Calculated properties

Task: estimate the rev-vdW-DF2//r2SCAN+rVV10 result for the reaction Hf(NMe2)4 → HfC8H24N4(H)* (in which the surface's O-H bond parts, with what it took from the surface in brackets; Hf(NMe2)4 = tetrakis(dimethylamido)hafnium) at a full inhibitor layer of 3-hexyne (bound by hexyne + H* → C6H11*; 2.5 per nm²), less one molecule per cell, on a-HfO2 with an OH site density of 6.7 sites/nm² (1.19 nm² cell) (remark: not checked against measurements; an unconfirmed saddle; one patch of a glass that a learned potential made).
Answer: transition-state energy (relative to the separated reactants) -0.83 eV, activation barrier (from the adsorbed state) 0.03 eV and shift of the transition-state energy by the inhibitor (inhibited less uninhibited surface, each at its best site) 1.04 eV

Task: estimate the r2SCAN+rVV10 result for the reaction N-H* + Ru(tmm)(CO)3 → N-Ru(CO)3(tmm·H)* (Ru(tmm)(CO)3 = tricarbonyl(trimethylenemethane)ruthenium) at a full inhibitor layer of benzenethiol (bound by PhSH + NH2* → C6H5S* + NH3; 3.4 per nm²), less one molecule per cell, on amorphous Si3N4 with 4.3×10¹⁴ cm⁻² NH2 and 4.3×10¹⁴ cm⁻² NH (1.16 nm² cell) (remark: not checked against measurements; its edge-sharing tetrahedra may be unusually reactive; one patch of a glass that a learned potential made; the slab has a lower form).
Answer: transition-state energy (relative to the separated reactants) 0.89 eV, activation barrier (from the adsorbed state) 1.41 eV, shift of the transition-state energy by the inhibitor (inhibited less uninhibited surface, each at its best site) 0.52 eV and reaction energy (from the separated reactants to the adsorbed products) 0.16 eV